Computed values

* BaIrPtS$_5$O in P1, #1: DFT-PBEsol (remark: doubtful: the cell and its end members may not have kept one structure) formation energy referenced to the P312 phases of BaIrPtO$_6$ and BaIrPtS$_6$ -34.49 meV atom⁻¹
* BeZn$_3$Se$_4$ in R3m, #160, Sb at the Se position (site 4 of 4), site fraction 1/16: DFT-r2SCAN (remark: doubtful: the moment doesn't fit the electron count, so bands are partly filled on this k-mesh) net magnetic moment of the simulation cell (spin only) 0.778 Bohr magnetons, max. atomic spin moment m$_s$ 0.160 Bohr magnetons